Simulation summary

At the DFT-PBEsol level, defect chalcopyrite HgIn2Te4 in I-4 shows a formation energy from the elements of -0.25 eV atom⁻¹.
At the PBE+D3(BJ) level, InB3N3As in Pmm2 shows a formation energy from the elements of 0.10 eV atom⁻¹.
At the PET-OMat-S (machine-learned potential) level, Hf2Ti2VSi3 in Pm, no. 6 shows a formation energy from the elements of -0.50 eV atom⁻¹.
At the DFT-PBEsol level, AgThCuS3 in Cmcm, no. 63 shows a formation energy from the elements of -1.01 eV atom⁻¹.
According to RPBE, Pb2SnNb3O9 in P-3m1 (remark: doubtful: it includes the strain energy of another functional's geometry) has a formation energy from the elements of -1.84 eV atom⁻¹.
According to DFT (LDA), SnTi3C2Ge2 in P3m1 has a formation energy from the elements of 0.25 eV atom⁻¹.
At the PET-OMat-S (machine-learned potential) level, Ru2Ni in P-3m1, no. 164 shows a formation energy from the elements of 0.15 eV atom⁻¹.
Experimentally, CuO (tenorite, C2/c) has a formation enthalpy of -37.6 kcal/mol (298 K). At the rev-vdW-DF2 level, CuO in Cmce, no. 64 shows a formation energy from the elements of -0.58 eV atom⁻¹.
At the SevenNet-0 (machine-learned potential) level, Cu2TiSnO6 in R3, no. 146 shows a formation energy from the elements of -1.53 eV atom⁻¹.
At the DFT-PBE level, La2MnVO6 in R-3, no. 148 shows a formation energy from the elements of -2.78 eV atom⁻¹.
At the PET-OMAD-S (machine-learned potential) level, WTaSi4 in Cmmm, no. 65 shows a formation energy from the elements of -0.46 eV atom⁻¹.
According to PET-OMAD-S (machine-learned potential), LaScSb in I4/mmm, no. 139 has a formation energy from the elements of -0.88 eV atom⁻¹.